Simulation summary

Within DFT (PBE), Rb2LiGaF6 (space group R-3m) is found to have a crystallographic density Dx of 4.02 g/cm3, an energy relative to the most stable decomposition products of -26 meV atom⁻¹ and a cohesive energy (E_coh) of 4.09 eV per atom.

KBa2IO6 (space group Fm-3m) was studied in G0W0 with spin-orbit coupling, where its calculated electronic band gap equals 5.7 eV.